Calculated properties

[HSE06] TaLaRa2O6 (R-3): calculated E_gap = 5.0 eV
[r2SCAN, Reuss's bound at 300 K] CeYPaO6 (Imm2): Reuss bulk modulus KR at 300 K (r2SCAN) = 193.1 GPa
[r2SCAN] InScN (P3m1): calculated density = 5.73 g/cc, cohesive energy = 4.83 eV/atom, density of states at the Fermi level = 0.196 per eV per atom
[PBEsol] CoRe3(110) surface (Pm-3n), without spin polarization: surface formation energy = 3.4 J/m2